## a shorted capacitor of polar (Pca21) Hf0.5Zr0.5O2 (001) between RuAl(110) electrodes, 8 cation planes thick, ordered alloy, CsCl-type RuAl strained to fit the film, abrupt single-domain model, polarization counted from cubic fluorite, with 1/2 N added for each outermost cation at its top interface, polarized toward the top interface, at the interface that the polarization points toward
r2SCAN+rVV10 results
remark: not checked against measurements
areal density of contacts from the film's Zr to the electrode's Ru: 6.3 per nm²
shortest length of contacts from the film's Zr to the electrode's Ru: 2.66 Å
mean length of contacts from the film's Zr to the electrode's Ru: 3.09 Å
areal density of contacts from the film's Zr to the electrode's Al: 6.3 per nm²
shortest length of contacts from the film's Zr to the electrode's Al: 2.78 Å
mean length of contacts from the film's Zr to the electrode's Al: 3.16 Å